Crystal; Symmetry; Theory; Remark; Result
orthorhombic Ge1 O8 Si1 Sn2; Immm; GGA-PBE; doubtful; average high-frequency dielectric constant 4.474
trigonal Ca2 Cl1 Sb1; P3m1; DFT-LDA; doubtful; "average high-frequency dielectric constant 5.763; n_avg (long-wavelength limit, mean over directions) 2.401"
orthorhombic Al2 As1 P1; Pmn2_1; GGA-PBEsol; doubtful; "average high-frequency dielectric constant 8.902; n_avg (long-wavelength limit, mean over directions) 2.984"
monoclinic Cl3 Li2 N3 Na1 Sc3; Cm; GGA-PBEsol; -; "average high-frequency dielectric constant 5.053; n_avg (long-wavelength limit, mean over directions) 2.248"